{"formula": "trigonal BaRuTeO6", "sg": "P312, trigonal", "xc": "r²SCAN", "specific heat at constant volume at 298 K [J/g·K]": 0.369}
{"formula": "NiAs-type ScTe", "sg": "P63/mmc", "case": "at 600 K", "xc": "r2SCAN+rVV10", "percentage ratio of third-order to harmonic forces under classical thermal sampling": 27, "percentage share of four-phonon interactions in the scattering of heat-conducting phonons": 16, "Wigner coherence term as a percentage of total κ_L": 2}
{"formula": "tetragonal AgCu2AsS4", "sg": "I-42m, tetragonal", "xc": "r²SCAN", "r.m.s. amplitude of thermal vibration of Ag along the c-axis at T = 298 K [angstrom]": 0.155, "298 K rms displacement ⟨u_⊥c²⟩^(1/2) of silver atoms [angstrom]": 0.161, "r.m.s. amplitude of thermal vibration of Cu along the c-axis at T = 298 K [angstrom]": 0.138, "298 K rms displacement ⟨u_⊥c²⟩^(1/2) of copper atoms [angstrom]": 0.137, "r.m.s. amplitude of thermal vibration of As along the c-axis at T = 298 K [angstrom]": 0.088, "298 K rms displacement ⟨u_⊥c²⟩^(1/2) of arsenic atoms [angstrom]": 0.089}
{"formula": "Cd2P3Cl", "sg": "C2/c", "case": "holes", "xc": "HSE06 + spin-orbit coupling", "(S²σ/τ)_max at T = 300 K [×10¹⁰ W/(m K² s)]": 5.8, "(S²σ/τ)_max at T = 600 K [×10¹⁰ W/(m K² s)]": 18, "(S²σ/τ)_max at T = 900 K [×10¹⁰ W/(m K² s)]": 29}
{"formula": "τ-Ti3Co20B6", "xc": "r²SCAN", "pressure coefficient dω/dp of the highest optical phonon [cm-1/GPa]": 4.1, "Grüneisen constant of the highest-frequency vibration": 1.66, "minimum mode Grüneisen parameter for frequencies at or above 50 cm-1": 1.21, "bulk modulus [GPa]": 235}
{"formula": "tetragonal AgHg2InTe4", "sg": "I-42m, tetragonal", "xc": "r2SCAN+rVV10", "remark": "may be too low, without LO-TO splitting", "high-frequency edge of the phonon DOS [cm⁻¹]": 171}
{"formula": "tetragonal YPdCuSi2", "sg": "I-4m2, tetragonal", "xc": "r²SCAN", "EPC constant λ": 0.30, "Σλ_ν/λ for the three lowest phonon branches (ν = 1–3) [%]": 28, "SC transition temperature (Tc) [K]": 0.00, "anisotropic superconducting transition temperature [K]": 0.00, "electronic specific heat coefficient γ including electron-phonon enhancement [mJ/(K² mol of formula units)]": 4.9, "total DOS at the Fermi level (both spins) [per eV per atom]": 0.32}
{"formula": "monoclinic La3ONS2", "sg": "C2/m, monoclinic", "xc": "r²SCAN", "rms displacement of La along the a axis at 298 K [angstrom]": 0.079, "RMS atomic displacement (La, b axis, 298 K) [angstrom]": 0.074, "r.m.s. amplitude of thermal vibration of La along the c-axis at T = 298 K [angstrom]": 0.079, "rms displacement of O along the a axis at 298 K [angstrom]": 0.087, "RMS atomic displacement (O, b axis, 298 K) [angstrom]": 0.087, "r.m.s. amplitude of thermal vibration of O along the c-axis at T = 298 K [angstrom]": 0.092}
{"formula": "trigonal AlSiTe3", "sg": "P-31m, trigonal", "case": "free holes", "xc": "HSE06 + spin-orbit coupling", "S (600 K, doping 1e+18 cm⁻³) [uV/K]": 603, "S (600 K, doping 1e+19 cm⁻³) [uV/K]": 409, "S (600 K, doping 1e+20 cm⁻³) [uV/K]": 242, "S (600 K, doping 1e+21 cm⁻³) [uV/K]": 126}
{"formula": "B2 ScRu", "xc": "r²SCAN", "pressure coefficient dω/dp of the highest optical phonon [cm-1/GPa]": 2.5, "Grüneisen constant of the highest-frequency vibration": 1.78, "minimum mode Grüneisen parameter for frequencies at or above 50 cm-1": 1.78, "bulk modulus [GPa]": 151}
{"formula": "monoclinic Ag2HgSnSeS3", "sg": "Cm, monoclinic", "case": "conduction-band electrons", "xc": "HSE06 + spin-orbit coupling", "S (600 K, doping 1e+18 cm⁻³) [uV/K]": -321, "S (600 K, doping 1e+19 cm⁻³) [uV/K]": -146, "S (600 K, doping 1e+20 cm⁻³) [uV/K]": -49}
{"formula": "Ca5Pb9MnSi9O33", "sg": "P-6", "xc": "r2SCAN+U", "r.m.s. amplitude of thermal vibration of Ca along the c-axis at T = 298 K [angstrom]": 0.078, "298 K rms displacement ⟨u_⊥c²⟩^(1/2) of calcium atoms [angstrom]": 0.108, "r.m.s. amplitude of thermal vibration of Pb along the c-axis at T = 298 K [angstrom]": 0.096, "298 K rms displacement ⟨u_⊥c²⟩^(1/2) of lead atoms [angstrom]": 0.117, "r.m.s. amplitude of thermal vibration of Mn along the c-axis at T = 298 K [angstrom]": 0.078, "298 K rms displacement ⟨u_⊥c²⟩^(1/2) of manganese atoms [angstrom]": 0.089}
{"formula": "tetragonal plutonium ditelluride", "sg": "P4/nmm, tetragonal", "xc": "GGA-PBEsol", "ω_p for majority-spin electrons [eV]": 1.0, "N(E_F) for majority spin [per eV per atom]": 3.05, "electron-phonon coupling strength in the majority-spin channel": 0.39, "transport EPC parameter in the majority spin channel": 0.39, "plasma frequency of the minority-spin carriers [eV]": 3.5, "N(E_F) for minority spin [per eV per atom]": 0.074}
{"formula": "hexagonal BaZnOTe", "sg": "P6_3mc, hexagonal", "case": "free holes", "xc": "HSE06 + spin-orbit coupling", "(S²σ/τ)_max at T = 300 K [×10¹⁰ W/(m K² s)]": 5.7, "(S²σ/τ)_max at T = 600 K [×10¹⁰ W/(m K² s)]": 12, "(S²σ/τ)_max at T = 900 K [×10¹⁰ W/(m K² s)]": 18}
{"formula": "PbFeO(BO3)", "sg": "Pnma", "case": "at 600 K", "xc": "r2SCAN+U", "frequency below which phonons contribute 50% of κ_L [cm⁻¹]": 40, "frequency below which phonons contribute 90% of κ_L [cm⁻¹]": 242}
{"formula": "hexagonal lithium cadmium borate", "case": "free holes", "xc": "r2SCAN + spin-orbit coupling", "S (600 K, doping 1e+18 cm⁻³) [uV/K]": 674, "S (600 K, doping 1e+19 cm⁻³) [uV/K]": 476, "S (600 K, doping 1e+20 cm⁻³) [uV/K]": 280, "S (600 K, doping 1e+21 cm⁻³) [uV/K]": 99}